Simulation summary

According to r2SCAN, amorphous Co0.71B0.21Sc0.08 (remark: a learned potential made the glass; the density missed its lab check) has a mean coordination by solid-angle shells of 11.965 and a mean bond length by solid-angle shells of 2.453 Å.
At the r2SCAN level, amorphous Ni0.59Co0.26Hf0.15 (remark: a learned potential made the glass; the density missed its lab check) shows a mean coordination by solid-angle shells of 12.250 and a mean bond length by solid-angle shells of 2.57 Å.
According to r2SCAN, amorphous Co0.56B0.22Hf0.12P0.1 (remark: a learned potential made the glass; the density missed its lab check) has a mean coordination by solid-angle shells of 11.420 and a mean bond length by solid-angle shells of 2.456 Å.
According to r2SCAN, amorphous Co0.56P0.21Zr0.12B0.11 (remark: a learned potential made the glass; the density missed its lab check) has a mean coordination by solid-angle shells of 11.145 and a mean bond length by solid-angle shells of 2.503 Å.
At the r2SCAN level, amorphous Co79B8Zr8Si5 (remark: a learned potential made the glass; the density missed its lab check) shows a mean coordination by solid-angle shells of 12.185 and a mean bond length by solid-angle shells of 2.523 Å.
According to r2SCAN, amorphous Ni0.57Zr0.35Si0.08 (remark: a learned potential made the glass; the density missed its lab check) has a mean coordination by solid-angle shells of 11.823 and a mean bond length by solid-angle shells of 2.773 Å.
At the r2SCAN level, amorphous Ni0.78Hf0.17Ca0.05 (remark: a learned potential made the glass; the density missed its lab check) shows a mean coordination by solid-angle shells of 11.910 and a mean bond length by solid-angle shells of 2.621 Å.
At the r2SCAN level, amorphous Zr0.29Y0.27Cu0.22Ti0.22 (remark: a learned potential made the glass; the density missed its lab check) shows a mean coordination by solid-angle shells of 12.050 and a mean bond length by solid-angle shells of 3.126 Å.